| Crystal | Case | Functional | Remark | Result |
|---|---|---|---|---|
| C2/Ir(100) | - | RPBE//rev-vdW-DF2 | the same calculation in rev-vdW-DF2 missed its lab check | formation energy referenced to gas-phase CH4 and H2 3.65 eV |
| COOH on CH2CHCH2-precovered Ru(0001) (2.9 CH2CHCH2/nm²) | 1.02 nm² cell | rev-vdW-DF2 | this method missed its lab check on clean surfaces | ΔE_form with H2O, CH4 and H2 gases as the energy reference 0.96 eV; shift in adsorption energy vs. the clean surface (positive if weaker) -0.05 eV |
| interstitial H near the interface of orthorhombic HfO2(100) on amorphous SiO2 | 6.4 Å into the amorphous SiO2 from interface 1, bonded to 1 O at charge +1, bonded to 1 Si at charge -1, Fermi level at the VBM of orthorhombic HfO2, against H2 molecules | DFT-r2SCAN | one site in one model; not checked against measurements | defect formation energy E_f for q = +1 -1.59 eV |
| Al(CH3)2 adsorbed on Al-terminated RuAl(100) precovered with 3.1 (Cp) per nm² | 1.61 nm² cell | optB88-vdW//rev-vdW-DF2 | the same calculation in rev-vdW-DF2 missed its lab check on clean surfaces; an adsorbed state may be short-lived | formation energy relative to Al(s), CH4(g) and H2(g) 0.79 eV |
| atomic H adsorbed on Mo(110) precovered with 10.7 CO per nm² | 1.12 nm² cell | RPBE//rev-vdW-DF2 | the same calculation in rev-vdW-DF2 missed its lab check on clean surfaces | formation energy referenced to gas-phase H2 -0.29 eV; shift in adsorption energy vs. the clean surface (positive if weaker) 0.29 eV |